P6/mmm NbAu2(11-20) on P3121 Se(10-10) by r²SCAN+rVV10 with HSE06 band edges (remark: this method failed a lab check: a barrier's change between two metals on one substrate) -> Schottky barrier height for electrons 1.19 eV, Schottky barrier height for holes 0.39 eV
Sn-doped CoSi2/Si(001) interface with a half-filled Co plane (Sn on Si site), 0.84×10¹⁴ atoms/cm² by r2SCAN meta-GGA (remark: the contact is strongly strained; an idealized interface; this method failed its lab check) -> impurity energy at the interface relative to the Si interior -0.29 eV, impurity segregation energy (interface minus bulk CoSi2) -1.27 eV